trigonal ordered RePtSe2.5Te1.5 (P3m1)
functional: HSE
remark: doubtful
largest local magnetic moment (spin contribution): 2.328 μB

orthorhombic AuPd4In (Cmmm)
functional: r²SCAN
Θ_D (elastic): 249.0 K

Na2LiCa6N3Se3 (C2/m), +3% biaxial strain in the (100) plane, other dimensions held
functional: r²SCAN
mean nearest-neighbour distance: 2.459 Å
min. Na–1NN distance: 2.308 Å
largest Na–ligand distance in the first coordination shell: 2.354 Å

monoclinic ordered Sn0.5Ge0.5P2Te4 (C2/m)
functional: TM
remark: doubtful: it includes the strain energy of another functional's geometry
enthalpy of formation: 0.09 eV/atom

tetragonal YTaN2O (P4mm)
functional: LDA
remark: doubtful: it relaxed to a cell whose proportions differ from the given one's by over 8%
enthalpy of formation: -2.19 eV/atom

InSiGe2C3N (Pm)
functional: r²SCAN+D3(BJ)-ATM
effective mass of electrons: 0.36 mₑ

LiBa2CuAs2 (P-6m2)
functional: GW (G₀W₀@HSE06)
calculated minimum direct energy gap: 1.175 eV

orthorhombic aluminium antimonide (Cmcm)
functional: HSE
calculated energy gap: 0.00 eV
measured: AlSb (sphalerite, F-43m): band gap 1.58 eV (300 K, indirect)